Calculated properties

1. amorphous Si2N2O surface bearing 1.7 NH2 groups, 3.4 OH groups and 3.4 NH groups per square nanometer, etch step (*NH)2(*O)SiF + HCl(g) → (*NH)2SiClF + *OH (HCl breaking the Si-O back bond), Si–F = 1.59 Å, Si–O = 1.64 Å and Si–N = 1.69/1.71 Å at the reacting Si before scission of its 1.64 Å bond, 1.18 nm² supercell: HSE06-D3(BJ)//r²SCAN+rVV10 (remark: one patch of a glass that a learned potential made; one site of one small amorphous model; the surface is metastable, as it has a lower form) theoretical gap of the thin slab with its surface states (before the step) 5.19 eV, highest occupied level of the slab (before the step, relative to vacuum) -6.20 eV, lowest unoccupied level of the slab (before the step, relative to vacuum) -1.01 eV, theoretical gap of the thin slab with its surface states (at the transition state) 5.24 eV
2. gas-phase dissociative ionization e⁻ + MgCp(NHtBu) → Mg(NHtBu)⁺ (rearranged) + Cp + 2 e⁻: B2GP-PLYP-D3(BJ)//ωB97X-D3(BJ) (remark: not checked against measurements) thermochemical threshold energy at 0 K 10.24 eV
3. AlP (F-43m) with 6.25% of the Al atoms replaced by Sn (1.5×10²¹ cm⁻³), periodic dopants in charge state q = 0, undoped lattice parameters from r2SCAN, w/o SOC: TASK on r²SCAN geometries (remark: not checked against measurements) theoretical band gap of the undoped host 2.491 eV
4. non-crystalline In-Ga oxide of metal composition In:Ga = 1:5, O atom (bonded to 1 In and 2 Ga at 1.83 to 2.07 Å), undefected host, quenched structure no. 3: r2SCAN (remark: such values missed their lab check; a learned potential made the glass) quadrupole coupling C_Q of ¹⁷O 5.99 MHz, field-gradient asymmetry η 0.34
5. Sn-O bond breaking by H2O2(aq), without O-O scission, in SnO2 modeled as a SnF3-OSn(OH)3 cluster, microsolvated by 3 extra waters, 1 mol/L etchant, metal binds the entering ligand first: LC-ωPBE-D3(BJ)/SMD//B3LYP-D4 (remark: this method missed its lab check; the metal has fewer neighbors than in many solids, so may react far more easily than its film; the metal may hold too few waters; ωB97M-V's barriers on metals are below measured ones; forms with a further bridge, which can be much lower, were left out) Gibbs energy barrier at 25 °C (largest rise from the reactants or any minimum reached first, even off the path) 61.9 kJ/mol, log10 of the Eyring rate per bond in s⁻¹ (25 °C, 1 mol/L of etchant) 1.9
6. the gas-phase protolysis TiBr4 + CH3C(O)OH → Ti(CH3C(O)O)Br3 + HBr: transition-state theory with Eckart tunneling on ωB97M-V//ωB97X-D3(BJ) (remark: this method missed its lab check on rates) log10 of the reaction probability per collision (100 °C, high-pressure limit) -5.9, log10 of the reaction probability per collision (200 °C, high-pressure limit) -5.7, log10 of the reaction probability per collision (300 °C, high-pressure limit) -5.5, log10 of the reaction probability per collision (400 °C, high-pressure limit) -5.3
7. the reaction N2O* → NO* + N* on Ir(111) precovered with 7.8 CO per nm², 1.03 nm² cell: harmonic transition-state theory on r²SCAN+rVV10//rev-vdW-DF2 (remark: the same calculation in rev-vdW-DF2 missed its lab check on clean surfaces' barriers; the layer rearranges into a higher form than its reference, and a lower one may exist; the barrier may be too high, as the path starts above the reactants' lowest state) log10 of the forward rate constant in s⁻¹ (200 °C) 6.2, log10 of the forward rate constant in s⁻¹ (300 °C) 7.5, log10 of the forward rate constant in s⁻¹ (400 °C) 8.3
8. gaseous B2H6, name: diborane: G0W0@ωB97X-D3(BJ)//ωB97X-D3(BJ) (remark: not checked against measurements) binding energy of occupied level 6 (counted from the highest, with levels of like energy grouped) 22.0 eV
9. Mg at the coincidence interface of Ru(0001) with N-terminated WC-type TaN(0001), one solute atom per 1.01 nm², matched at 16:13 surface cells, rotated by 13.9°, TaN strained by 2.2% and 2.2%: RPBE (remark: not checked against measurements; an idealized interface, with no sites tried inside the TaN) segregation energy from a substitutional site in bulk Ru (negative if bound) (most stable site) -2.06 eV
10. hexagonal Ta2AlC in P63/mmc, Pd atom occupying a C lattice site (Pd_C): RPBE on r²SCAN geometries (remark: not checked against measurements) solution energy (against bulk Pd and diamond) 6.80 eV
11. cubic cadmium telluride, F atom occupying a Te lattice site (F_Te), μ_tot(q = 0) = 1 μB, μ_tot(q = -1) = 0 μB: r2SCAN (remark: one charge is never the lowest (negative U); it has rearranged away from the named sites) mass-weighted displacement ΔQ between the charge states (0/-1) 8.24 amu^½ Å, largest displacement of an atom between the charge states (0/-1) 0.66 Å
12. H-terminated Si(111) (one H per surface Si atom), band of the rock of CH3 bonded to Si (mixed with the antisymmetric Si-C stretch of CH3 bonded to Si; the lower in wavenumber of 2 such; 2 modes per cell) at the reacting site after the step Si-H* + SiMe3(NMe2) → Si-SiMe3* + HNMe2, simulation cell of 1.2 nm²: rev-vdW-DF2 (remark: the product may have lower forms) harmonic wavenumber (intensity-weighted mean) 732 cm-1
13. amorphous In-Ga-Zn-O (In:Ga:Zn = 3:2:1), O atom (bonded to 2 In, 1 Ga and 1 Zn; 3.57 Å from the defect) at an O vacancy holding one H (charge +1; as H on metal; the missing O was bonded to 2 In, 1 Ga and 1 Zn; nearest metals Ga at 1.8 Å, Zn at 2.1 Å, In at 2.2 Å, In at 2.5 Å and In at 3.4 Å): LAK on r²SCAN geometries (remark: such values missed their lab check; a learned potential made the glass) quadrupole coupling C_Q of ¹⁷O 2.53 MHz
14. β-gallia, H-Ca pair (H_i–Ca_Ga), Ga sublattice position coordinated by 6 O atoms, mean separation 2.00 Å, total spin magnetization 1 μB (charge state +1), 0 μB (charge state 0): r2SCAN (remark: one charge would lose its carrier to a band; such energies were too low in their lab check) vertical emission energy if radiative (electron capture at charge +1) 2.70 eV
15. Ge dangling bond with two Ge and one O back bonds near the Ge(001)/GeO2 interface, 0.9 Å into the Ge from interface 1, total charge 0, reaction: Ge• + HF → Ge-F + H: HISS (remark: one path at one site in one model; not checked against measurements) energy of the initial state relative to the neutral dangling bond alone and HF in the gas -0.03 eV, reaction energy from separated reactants to separated products 1.30 eV
16. a regular O atom near the interface of Al2O3 on cation-terminated In0.5Ga0.5As(001), 1.0 Å into the amorphous Al2O3 from interface 1, the upper cation-terminated (001) face of In0.5Ga0.5As against Al2O3, total charge +1, reaction: H in a bond of the channel → H on the interface's O: r²SCAN + harmonic transition-state theory (remark: one path at one site in one model; only H's modes are counted, with one too many at the saddle; no tunnelling; not checked against measurements) kinetic isotope effect on the forward rate, hydrogen over deuterium (at 125 °C) 1.6, kinetic isotope effect on the forward rate, hydrogen over deuterium (at 400 °C) 1.3, kinetic isotope effect on the reverse rate, hydrogen over deuterium (at 125 °C) 3.7, kinetic isotope effect on the reverse rate, hydrogen over deuterium (at 400 °C) 1.9
17. non-crystalline Ga-Zn oxide of metal composition Ga:Zn = 2:1, Zn atom (bonded to 4 O; 3.24 Å from the defect) at interstitial H (charge -1; as a hydroxyl; nearest metals Ga at 2.5 Å, Zn at 2.5 Å, Ga at 2.5 Å, Ga at 2.7 Å and Ga at 2.8 Å): HSE06 on r²SCAN geometries (remark: such values missed their lab check; a learned potential made the glass; metals trap two of the electrons) quadrupole coupling C_Q of ⁶⁷Zn 23.5 MHz
18. cubic triniobium aluminide in Pm-3n, isolated 1.76 nm thick (100) slab, 13-atomic-layer film at 300 K, mixed Al–Nb termination at each surface, current flow along the less conducting <100> direction in the film plane: RPBE on rescaled r²SCAN geometries (remark: not checked against measurements; functionals differ widely on its moments) ballistic conductance per width (Fermi level shifted by -0.2 eV) 10.3 G₀/nm, ballistic conductance per width (Fermi level shifted by -0.1 eV) 9.91 G₀/nm, ballistic conductance per width (Fermi level shifted by +0.1 eV) 9.25 G₀/nm, ballistic conductance per width (Fermi level shifted by +0.2 eV) 10.2 G₀/nm
19. a CuInP2S6-type monolayer of CuLaP2Se6, relaxed from a polar start, dipole pointing up: PBEsol (remark: not checked against measurements; another form is lower than the polar one) valence band maximum relative to the vacuum above -5.662 eV, conduction band minimum relative to the vacuum above -4.185 eV
20. TiSi2(001) (Strukturbericht C54, clean surface), Si atom (in C3H9Si; bonded to 3 C, and to Si and Ti of the surface) of reacted SiMe3(OMe) (split into C3H9Si (on Si and Ti) and CH3O (on Ti)), coverage = 0.64/nm2: RPBE ΔSCF on r²SCAN+rVV10 geometries (remark: its lab check passed, but had no case like this; the thin slab distorts; the surface is metastable, as it has a lower form; other products may be lower) core-level Si 2p3/2 binding energy (from the Fermi level, calibrated to one measured line) 100.10 eV, core-level Si 2p3/2 binding-energy shift (relative to the substrate's own line) 1.02 eV
21. rhombohedral barium titanium oxide, Mo interstitial (Mo_i): DD-RSH-CAM (remark: a lower state may be missing; a charge may not be stable; this method missed its lab check) lowest stable charge -1 e
22. 4H-silicon carbide, Si-F pair (Si_C–F_C), 4H polytype, charge +1, on the C site with 4 Si at 1.89 Å, atom: F with 2 Si at 1.79 to 1.80 Å, part of the defect: r²SCAN ΔSCF (remark: such values missed their lab check, which had only other elements) core-level F 1s binding-energy shift (relative to F on C's site at charge +1) 0.05 eV, initial-state part of the F 1s shift (relative to F on C's site at charge +1) 0.03 eV, final-state (screening) part of the F 1s shift (relative to F on C's site at charge +1) 0.02 eV
23. gaseous ScH(NMe2)2, name: bis(dimethylamido)hydridoscandium: ωB97M-V//ωB97X-D3(BJ) (remark: not checked against measurements) vertical ionization energy 8.00 eV, adiabatic ionization energy 7.43 eV, adiabatic electron affinity 0.22 eV, anion vertical detachment energy 0.46 eV
24. non-crystalline In-Zn oxide of metal composition In:Zn = 5:1, O atom (bonded to 3 In; 3.49 Å from the defect) at interstitial H (charge -1; as H on metal; nearest metals In at 1.9 Å, In at 1.9 Å, In at 2.3 Å, In at 3.0 Å and Zn at 3.6 Å): r2SCAN (remark: not checked against measurements; a learned potential made the glass; usually not the lowest form at this charge; without the cell's charged background, about 0.2 eV higher per unit of positive charge; with the core hole its sign may differ) initial-state O 1s binding-energy shift (relative to its element's mean in the defect-free film) -0.17 eV, initial-state O 1s binding-energy shift (relative to the same atom without the defect) 0.07 eV